## zinc blende AlN with Sr on 8.33% of the cation sites and Hf on 8.33% of the cation sites, stress-free, one quasi-random Al40Sr4Hf4N48 cell
HSE06 on r2SCAN+rVV10 geometries results
remark: not checked against measurements
VBM relative to wurtzite, aligned at the anions: -0.08 eV
conduction band edge position relative to the wurtzite conduction band edge, aligned at the anions: -0.51 eV